First-principles data

Formula & Space group & Case & Functional & Remark & Result \\
\hline
La2InGa & Fm-3m & (110) surface, 16.2 Å film & rev-vdW-DF2 & doubtful: it includes the strain energy of another functional's geometry & E$_{surf}$ 0.95 J m-2 \\
Hf$_4$BN$_2$ & #63 & O replacing N, substituted fraction x = 1/12 & r²SCAN & - & density of states within about 0.4 eV of the Fermi energy 0.323 states/eV per atom \\
Ir2Co & C2/m & (100) surface, 18.6 Å film & SOGGA & - & workfunction 5.16 eV \\
SrPdIn & Pnma & - & vdW-DF-cx & doubtful: it includes the strain energy of another functional's geometry & heat of formation -0.71 eV per atom \\
Sr$_3$Ir$_2$Ga$_4$ intermetallic & #12 & Ba replacing Sr (15-fold site), substituted fraction x = 1/12 & PET-OMat-S (machine-learned potential) & - & energy of substitution 0.45 eV \\
RaO & Fm-3m & (110) surface, 4.0 Å film & SCAN+rVV10 & - & computed E$_g$ (direct) 2.096 eV \\
Mg2Zn3SSe4 & Imm2 & (010) surface, 8.1 Å film & HISS & - & computed E$_g$ 3.57 eV \\
TaRhNi$_4$ intermetallic & #216 & - & PBEsol+SOC & - & density of states within about 0.4 eV of the Fermi energy 1.154 states/eV per atom \\
Zn$_2$LaGeC & #63 & - & PBEsol & - & cell volume per atom 17.0 Å³/atom \\
GeBi4Te7 & P-3m1 & Rh substituting for Bi (site 2 of 2), 1 in 16 & vdW-DF3-opt2 & doubtful: it includes the strain energy of another functional's geometry & energy of substitution 0.60 eV \\
potassium strontium zinc sulfide (K$_2$SrZn$_2$S$_4$) & #12 & Sb replacing S (3-fold site), substituted fraction x = 1/24 & LDA & doubtful: it includes the strain energy of another functional's geometry & energy of substitution 3.34 eV \\
PbFCl-type CaHCl & P4/nmm & neutral Cl vacancy, 48-atom cell & r²SCAN & - & total magnetic moment per cell 1 Bohr magnetons; maximum site-projected spin moment 0.030 Bohr magnetons \\
lithium aluminum lead oxide (LiAlPb$_2$O$_6$) & #146 & neutral missing Pb atom (site 1 of 2), 40-atom host supercell & HSE06 & - & computed largest gap near E$_F$ 1.475 eV; computed occupied-unoccupied gap 0.000 eV; total magnetic moment per cell 4 Bohr magnetons; maximum site-projected spin moment 0.666 Bohr magnetons \\
WAl5 & P6322 & Hf substituting for W, 1 in 6 & HSE06 & - & density of states within about 0.4 eV of the Fermi energy 0.167 states/eV per atom \\
InGa5P2As4 & Cm & neutral Ga vacancy (site 4 of 5), 36-atom cell, from the pure elements & OFR2 & doubtful: it includes the strain energy of another functional's geometry & defect formation enthalpy ΔH$_f$ 3.53 eV \\
ZrTiCo2Ge2 & Cm & - & r²SCAN & - & density 7.566 g/cc; average nearest-neighbor distance 2.444 Å; mean nearest-neighbour (NN) distance of titanium for a coordination number of 14 2.805 Å; mean nearest-neighbour (NN) distance of zirconium for a coordination number of 14 2.931 Å \\
In3PSb2 & P-3m1 & (11-20) surface, 8.0 Å film & HSE06 & - & computed E$_g$ 0.00 eV \\
(010) AgH$_3$NBr surface & #11 & slab thickness = 14.8 Å & HSE06 & - & computed E$_g$ (direct) 3.728 eV \\
MAX-phase GaTi$_2$C & - & Li replacing Ga, substituted fraction x = 1/8 & HSE06 & - & density of states within about 0.4 eV of the Fermi energy 0.341 states/eV per atom \\
Sc$_4$RhAu$_2$Ag intermetallic & #166 & (11-20) slab, slab thickness = 4.7 Å & HSE03 & - & density of states within about 0.2 eV of the Fermi energy 0.720 states/eV per atom \\
ScBiS3 & P21/m & P substituting for S (next to 3 Bi), 1 in 24 & PBEsol & - & energy of substitution 2.05 eV \\
ferroelectric lithium niobate & - & H replacing O, substituted fraction x = 1/24 & r²SCAN & - & lattice parameter a 5.148 Å; c lattice constant 13.87 Å; mean dopant-site bond length (CN = 4) 2.175 Å; change in cell volume per atom 0.207 % \\
barium gold arsenide (BaAu$_4$As$_2$) & #12 & (100) slab, slab thickness = 12.0 Å & r²SCAN & - & E$_{surf}$ 0.62 J m-2 \\
MgCu2In & Fm-3m & (110) surface, 8.9 Å film & PBEsol & doubtful & density of states within about 0.2 eV of the Fermi energy 0.306 states/eV per atom \\